Simulation summary

Ho$_3$Ni$_6$Al$_2$ (space group Im$\bar{3}$m, cubic) / DFT (r2SCAN) / bulk modulus: 113 GPa
TiRuZn$_4$ (space group F$\bar{4}$3m, cubic) / DFT (r2SCAN) / bulk modulus: 159 GPa
Mn$_6$AlSi (space group P4/mmm, tetragonal) / DFT (r2SCAN) / bulk modulus: 106 GPa
Ti$_4$AuIn$_3$ (space group P4/mmm, tetragonal) / DFT (r2SCAN) / bulk modulus: 109 GPa